With r²SCAN, we obtain for a Ga atom (neighbours O at 1.80, 1.87, 1.89 and 1.89 Å; nearest metal Zn at 2.96 Å; 3.85 Å from the defect) at interstitial H (charge +1; as a hydroxyl; nearest metals Zn at 2.4 Å, Zn at 2.5 Å, Ga at 2.6 Å, Zn at 2.7 Å and Ga at 3.4 Å) in amorphous Ga-Zn-O with Ga:Zn = 1:2 (remark: not checked against measurements; a learned potential made the glass; includes a lasting rearrangement of the glass; without the cell's charged background, about 0.2 eV higher per unit of positive charge; with the core hole its sign may differ) an initial-state chemical shift of the Ga 1s binding energy from its mean in the defect-free film of -0.01 eV and a ΔEB(Ga 1s, initial state) with respect to the same site in the defect-free cell of -0.35 eV. Calculations on a Ga atom (bonded to 4 O; to 5 O without the defect; 2.88 Å from the defect) at an O vacancy holding two H (charge +2; as one H on metal and a hydroxyl; the missing O was bonded to 3 In and 1 Zn; nearest metals Zn at 1.9 Å, In at 2.1 Å, In at 2.2 Å, Ga at 3.7 Å and In at 3.8 Å) in a-InGaZnO (In:Ga:Zn = 2:1:2) with r²SCAN (remark: not checked against measurements; a learned potential made the glass; without the cell's charged background, about 0.2 eV higher per unit of positive charge; with the core hole its sign may differ) yield an initial-state chemical shift of the Ga 1s binding energy from its mean in the defect-free film of 0.28 eV and a ΔEB(Ga 1s, initial state) with respect to the same site in the defect-free cell of 0.31 eV. Calculations on a Ga atom (bonded to 5 O; 3.42 Å from the defect) at interstitial H (charge -1; as a hydroxyl; nearest metals Ga at 2.3 Å, Zn at 2.4 Å, Ga at 2.6 Å, Ga at 3.1 Å and Zn at 3.2 Å) in amorphous Ga-Zn oxide (Ga:Zn = 5:1) with r²SCAN (remark: not checked against measurements; a learned potential made the glass; metals trap two of the electrons; without the cell's charged background, about 0.2 eV higher per unit of positive charge; with the core hole its sign may differ) yield an initial-state chemical shift of the Ga 1s binding energy from its mean in the defect-free film of -0.02 eV and a ΔEB(Ga 1s, initial state) with respect to the same site in the defect-free cell of 0.10 eV. Calculations on a Ga atom (bonded to 4 O; 3.61 Å from the defect) at an O vacancy (charge +2; the missing O was bonded to 2 Ga and 1 Zn; nearest metals Zn at 2.6 Å, Zn at 3.0 Å, Ga at 3.1 Å, Ga at 3.2 Å and Ga at 3.6 Å) in amorphous Ga-Zn-O with Ga:Zn = 2:1 with r²SCAN (remark: not checked against measurements; a learned potential made the glass; without the cell's charged background, about 0.2 eV higher per unit of positive charge; with the core hole its sign may differ) yield an initial-state chemical shift of the Ga 1s binding energy from its mean in the defect-free film of 0.01 eV and a ΔEB(Ga 1s, initial state) with respect to the same site in the defect-free cell of 0.20 eV.